{"compound": "LiFePO4", "space_group": "#63", "method": "r2SCAN+U", "volume expansion on Li insertion, relative to the empty host [%]": 9.1, "average open-circuit voltage (OCV) for full lithium removal [V]": 3.30, "average Li binding energy [eV per atom]": 3.30, "E_hull of the fully Li-depleted phase (that phase excluded from the hull) [meV per atom]": -22, "energy above hull after full Li removal [meV per atom]": -22}
{"compound": "LiCo2(PO4)2", "space_group": "#5", "method": "r2SCAN+U", "volume expansion on Li insertion, relative to the empty host [%]": -6.0, "average open-circuit voltage (OCV) for full lithium removal [V]": 4.26, "average Li binding energy [eV per atom]": 4.26, "E_hull of the fully Li-depleted phase (that phase excluded from the hull) [meV per atom]": 56, "energy above hull after full Li removal [meV per atom]": 56}